Crystal	Theory	Remark	Energy relative to the Pm-3m phase [meV/atom]
tetragonal SrSnO3	DFT (LDA)	doubtful: it includes the strain energy of another functional's geometry	-43.08